DFT results

1. Pd3Zn/Ir(111) at +0.5% strain, 240 °C: RPBE harmonic vibrations C-O stretch of atop CO 2049 cm⁻¹
2. Ir3Sn on Ir(111) at 150 °C and +1.2% strain: RPBE harmonic vibrations C-O stretch of atop CO 2025 cm⁻¹
3. Ir(111)-supported Pt3Ag with an intermediate rhodium layer (strain +2%, temperature 150 °C): RPBE harmonic vibrations C-O stretch of atop CO 2049 cm⁻¹